Computed values

Formula  Case  Functional  Remark  Gibbs energy of reaction at 200 °C and 1 bar [kJ/mol]  Gibbs energy of reaction at 300 °C and 1 bar [kJ/mol]  Gibbs energy of reaction at 400 °C and 1 bar [kJ/mol]
gas-phase reaction Hf(CH3O)3Cp + SiH3NHSiH3 → Hf(N(SiH3)2)(CH3O)3 + CpH  second reactant: a molecular model of an imide bridge; surface modeled: silicon nitride  ωB97M-V//ωB97X-D3(BJ)  not checked against measurements  43.1  42.4  41.7
gas-phase reaction HN(CH3)2 + SiCl(OSiH3)3 → HCl + Si(OSiH3)3(N(CH3)2)  second reactant: a molecular model of a chloride; surface modeled: silica  ωB97M-V//ωB97X-D3(BJ)  not checked against measurements  36.8  39.0  41.1